Compound, Symmetry, System, Functional, Remark, Result
ZrAuAl2, P4/mmm, -, optB88-vdW, -, lowest zone-center optical phonon frequency (negative if imaginary) 76.47 cm⁻¹
FrAu2CuSe2, C2/m, "+2% uniaxial strain along [010], other dimensions held", r2SCAN, -, lowest zone-center optical phonon frequency (negative if imaginary) 31.41 cm⁻¹; one-third of the trace of the high-frequency dielectric tensor 5.148; orientationally averaged refractive index in the long-wavelength limit 2.269
Mg2H2O3, P-3m1, "-3% uniaxial strain along [11-20], other dimensions held", PET-OMAD-S+D3(BJ) (machine-learned potential), -, lowest zone-center optical phonon frequency (negative if imaginary) -148.9 cm⁻¹
InGa4P2As3, R3m, -1.2% biaxial strain in the (0001) plane, HSE06, -, lowest zone-center optical phonon frequency (negative if imaginary) 44.18 cm⁻¹
NiPtCo₄, "P6/mmm, hexagonal", pressurized to 6 GPa, r2SCAN, -, lowest zone-center optical phonon frequency (negative if imaginary) -64.87 cm⁻¹
Ga₂NP, "P4̄m2, tetragonal", -, PBEsol+D4, -, lowest zone-center optical phonon frequency (negative if imaginary) 81.14 cm⁻¹
MgBaSF₂, "P4mm, tetragonal", -, r2SCAN, -, lowest zone-center optical phonon frequency (negative if imaginary) 128.3 cm⁻¹; directionally averaged lattice thermal conductivity κL at 300 K 3.052 W/(m K); κ_lat ⊥ c at 300 K 3.470 W/(m K); c-axis lattice thermal conductivity at 300 K 2.216 W/(m K); average lattice thermal conductivity of the isotopically pure crystal at 300 K 3.058 W/(m K)
In₃PO₇, "R3m, rhombohedral", -, PBEsol, -, lowest zone-center optical phonon frequency (negative if imaginary) 15.50 cm⁻¹; one-third of the trace of the high-frequency dielectric tensor 3.699; orientationally averaged refractive index in the long-wavelength limit 1.923; linear birefringence (e-ray index minus o-ray index) 0.038
ScHg₂CuSe₄, "I4̄, tetragonal", with the lattice vectors of CuHg₂AlSe₄, PBEsol, -, lowest zone-center optical phonon frequency (negative if imaginary) 15.58 cm⁻¹
Ga₆N₂P₃As, "P3m1, trigonal", "(0001) in-plane biaxial strain of +3%, no out-of-plane cell relaxation", r2SCAN, -, lowest zone-center optical phonon frequency (negative if imaginary) 47.89 cm⁻¹
ordered Cd₀.₅Zn₀.₅S, "R3m, rhombohedral", strained +4.5% in shear between [0001] and [112̄0], PBEsol, -, lowest zone-center optical phonon frequency (negative if imaginary) 33.24 cm⁻¹
NbTaSi₂As₂, "P4mm, tetragonal", -, HSE06, -, lowest zone-center optical phonon frequency (negative if imaginary) 95.78 cm⁻¹
Ni2Si3, P63/mmc, -, PBEsol, -, lowest zone-center optical phonon frequency (negative if imaginary) 101.9 cm⁻¹; basal-plane ρe-ph at 300 K 7.799 μΩ-cm; phonon resistivity ρph parallel to c at T = 300 K 16.12 μΩ-cm; electron-phonon mass enhancement parameter λ 0.360; mean free path of electrons at 300 K 11.64 nm
GaBiAg₂Se₄, "I4̄, tetragonal", -, PBE0, -, lowest zone-center optical phonon frequency (negative if imaginary) 22.82 cm⁻¹
Al₆P₅As, "P4̄m2, tetragonal", -, r2SCAN, -, lowest zone-center optical phonon frequency (negative if imaginary) 83.37 cm⁻¹; directionally averaged lattice thermal conductivity κL at 300 K 54.56 W/(m K); κ_lat ⊥ c at 300 K 64.26 W/(m K); c-axis lattice thermal conductivity at 300 K 35.17 W/(m K); average lattice thermal conductivity of the isotopically pure crystal at 300 K 54.56 W/(m K)
Cu₂CaTe₂, "P3̄m1, trigonal", -, BEEF-vdW, -, lowest zone-center optical phonon frequency (negative if imaginary) 28.41 cm⁻¹
SrCu2O2, I41/amd, -, BEEF-vdW, -, lowest zone-center optical phonon frequency (negative if imaginary) 57.51 cm⁻¹
LaPdCuZn, R3m, -1.2% biaxial strain in the (11-20) plane, HSE06, -, lowest zone-center optical phonon frequency (negative if imaginary) 82.65 cm⁻¹
Mg2Sc2Ag3, R-3m, -, PET-MAD-S 1.6 (machine-learned potential), -, lowest zone-center optical phonon frequency (negative if imaginary) 55.31 cm⁻¹
Rb2KTeH, P4/mmm, +2% uniaxial strain along [100], PBEsol, -, lowest zone-center optical phonon frequency (negative if imaginary) 35.74 cm⁻¹; one-third of the trace of the high-frequency dielectric tensor 4.008; orientationally averaged refractive index in the long-wavelength limit 2.002
Pt₂Sn₃S₈Se₂, "P3m1, trigonal", -, r²SCAN+D3(BJ), -, lowest zone-center optical phonon frequency (negative if imaginary) 14.34 cm⁻¹
InAgPtMg, "F4̄3m, cubic", with the lattice vectors of MgPtCuIn, HSE06, -, lowest zone-center optical phonon frequency (negative if imaginary) 103.4 cm⁻¹
Heusler Co2MnGa, Fm-3m, -, HSE06, doubtful, lowest zone-center optical phonon frequency (negative if imaginary) 180.0 cm⁻¹
BaS₂ (barium disulfide), "Immm, orthorhombic", biaxially strained by +1.2% in the (010) plane, r2SCAN, -, lowest zone-center optical phonon frequency (negative if imaginary) 97.83 cm⁻¹